compound	symmetry	case	theory	n-type Nv*K* at room temperature and a carrier density of 10²⁰ cm⁻³	peak σS² along the most favorable axis relative to σS² along the least favorable axis at equal n-type doping (300 K)	p-type Fermi surface complexity factor Nv*K* at 10²⁰ cm⁻³ and 300 K	peak σS² along the most favourable axis relative to σS² along the least favourable axis at equal p-type doping (300 K)
RaCu4SnSe4	Amm2	temperature: 300, doping: 20	r²SCAN	2.7	3.8	3.0	6.4
Cu2ZnTiS4	I-4	temperature: 300, doping: 20	r²SCAN	1.0	2.2	3.9	1.1
Sr3LaP3	Cc	temperature: 300, doping: 20	r²SCAN	5.0	1.4	1.8	1.1
BaAg4TeSe2	Cmcm	temperature: 300, doping: 20	r²SCAN	0.5	2.1	1.4	15.5